First-principles data

the gas-phase reaction cyclo[C(CH(CH3)2)CH2CH2C(CH3)CHCH] → cyclo[C(C(CH2)(CH3))CH2CH2C(CH3)CHCH] + H2 was studied in r²SCAN-D4//PBE0-D3(BJ) (remark: not checked against measurements), where its reaction enthalpy at 298 K equals 101.3 kJ/mol.
Within ωB97M(2)//PBE0-D3(BJ), the gas-phase reaction GaH2(SMe) → GaH + MeSH (remark: not checked against measurements) is found to have a reaction enthalpy at 298 K of 155.4 kJ/mol.
Within ωB97M(2)//PBE0-D3(BJ), the gas-phase reaction SiMe3(OEt) + NH3 → SiMe2(NH2)(OEt) + CH4 is found to have a reaction enthalpy at 298 K of -67.4 kJ/mol.
Within r²SCAN-D4//PBE0-D3(BJ), the gas-phase reaction Al(CH2CHCH2)(N(CH3)2)2 → Al(CH2CHCH)(N(CH3)2) + HN(CH3)2 (remark: not checked against measurements) is found to have a reaction enthalpy at 298 K of 168.3 kJ/mol.